DFT results

Ti (titanium) (P63/mmc), 1/3[-12-10](10-10) slip, under 2% compressive biaxial strain in the plane by PBEsol on r2SCAN geometries (remark: not checked against measurements; the true top may lie between two points) → unstable stacking fault energy γ_usf with relaxation only normal to the slip plane 157 mJ/m²
the gas-phase dissociative ionization e⁻ + BiOCl → BiCl⁺ + O + 2 e⁻ by B2GP-PLYP-D3(BJ)//ωB97X-D3(BJ) (remark: not checked against measurements) → 0 K thermochemical limit for the reaction 11.69 eV
AlH2(CH3CH(CH3)O) adsorbed on Al-terminated γ-TiAl(110) by rev-vdW-DF2 (remark: this method missed its lab check on binding energies; some starts fell apart, so it may be short-lived) → ΔG_ads (harmonic approximation, 200 °C, 10 Pa) -0.94 eV, ΔG_ads (harmonic approximation, 300 °C, 10 Pa) -0.65 eV, ΔG_ads (harmonic approximation, 400 °C, 10 Pa) -0.36 eV
a-InGaZnO4 obtained at a quenching rate of 270 K ps⁻¹, Zn atom (bonded to 3 O; 2.97 Å from the defect) at interstitial H (charge +1; as a hydroxyl; nearest metals Ga at 2.5 Å, In at 2.7 Å, Zn at 3.0 Å, In at 3.2 Å and Ga at 3.6 Å) by LAK on r2SCAN geometries (remark: such values missed their lab check; a learned potential made the glass) → C_Q(⁶⁷Zn) 48.5 MHz